Simulation summary

Co8NiAg (P3m1) was studied in DFT (LDA), where its magnetic moment equals 1.29 μB/atom.

Cr₄Al₃ (I4/mmm) (biaxially strained by +1.6% in the (001) plane, cell otherwise fixed) was studied in DFT-PBEsol (remark: doubtful), where its magnetic moment equals 0.11 μB/atom.